Task: estimate the B2GP-PLYP-D3(BJ)//ωB97X-D3(BJ) result for the gas-phase ion-pair formation e⁻ + ZrMe(OMe) → Zr(OMe)⁺ + CH3⁻ + e⁻ (remark: not checked against measurements; a ground state's spin is unsure).
Answer: reaction threshold energy from thermochemistry at 0 K 8.71 eV

Task: estimate the ωB97M-V//ωB97X-D3(BJ) result for the gas-phase dissociative electron attachment e⁻ + AlOCl2 → AlCl2⁻ + O (remark: not checked against measurements).
Answer: reaction threshold energy from thermochemistry at 0 K 2.22 eV

Task: estimate the ωB97M-V//ωB97X-D3(BJ) result for electron-impact ion-pair formation from gas-phase FeOBr giving FeO⁺ and Br⁻ (remark: not checked against measurements).
Answer: reaction threshold energy from thermochemistry at 0 K 8.73 eV

Q: What does CCSD(T)//ωB97X-D3(BJ) give for gas-phase negative ion formation via e⁻ + VO2Br → VOBr⁻ + O (remark: not checked against measurements; a large triples correction)?
A: The reaction threshold energy from thermochemistry at 0 K is 3.99 eV.

Q: What does r2SCAN-D4//ωB97X-D3(BJ) give for gas-phase ion-pair production with cation rearrangement (e⁻ + SiF3(OAc) → SiF3⁻ + OAc⁺ + e⁻) (remark: not checked against measurements)?
A: The reaction threshold energy from thermochemistry at 0 K is 10.76 eV.

Task: estimate the r2SCAN-D4//ωB97X-D3(BJ) result for the gas-phase dissociative ionization e⁻ + SnCl3(NHtBu) → SnCl3⁺ + NHtBu + 2 e⁻ (remark: not checked against measurements).
Answer: reaction threshold energy from thermochemistry at 0 K 11.36 eV

Q: What does r2SCAN-D4//ωB97X-D3(BJ) give for the gas-phase dissociative ionization e⁻ + Ti(NH2)2(NMe2)2 → Ti(NH2)2(NMe2) + NMe2⁺ + 2 e⁻ (remark: not checked against measurements; a ground state's spin is unsure; the ion is taken intact, though it has a lower isomer)?
A: The reaction threshold energy from thermochemistry at 0 K is 11.82 eV.

Task: estimate the r2SCAN-D4//ωB97X-D3(BJ) result for the gas-phase dissociative electron attachment e⁻ + InMe2(AsH3) → InMe(AsH3) + CH3⁻ (remark: not checked against measurements).
Answer: reaction threshold energy from thermochemistry at 0 K 1.27 eV